Simulation summary

Crystal  Method  Length of lattice vector a [Å]  Density [g/cm³]  Mean nearest-neighbour (NN) spacing [Å]  Average bond length from As to its 4 closest atoms [Å]  lab value
zincblende InAs  PBE  6.188  5.319  2.679  2.679  a = 6.06 Å (cubic), density 5.67 g/cm³ (zincblende, 300 K)